RPBE run on diffusion of the pair of substitutional Mg and a vacancy on Si sites along the (114)[1-10] symmetric tilt grain boundary in C11b MoSi2 (remark: not checked against measurements; may be too low, as the bulk's cell is small) finished: segregation energy from the same defect in bulk MoSi2 (negative if bound) = -3.88 eV
RPBE run on diffusion of the interstitial F along the coincidence interface of tetragonal MoSi2(110) with Ti-terminated TiN(111), commensurate 4:9 interface supercell, rotated 0.1°, TiN strained 0.9%/0.6% (remark: the same calculation in r2SCAN missed its lab check; an idealized interface) finished: segregation energy from the same defect in bulk MoSi2 (negative if bound) = -3.77 eV
RPBE run on diffusion of the pair of substitutional As and a vacancy on Si sites along the coincidence interface of tetragonal MoSi2(110) with Si-terminated 3C-SiC(111), matched at 4:9 surface cells, rotated by 0.1°, SiC strained by -2% and -2.3% (remark: the same calculation in r2SCAN missed its lab check; an idealized interface) finished: segregation energy from the same defect in bulk MoSi2 (negative if bound) = -0.86 eV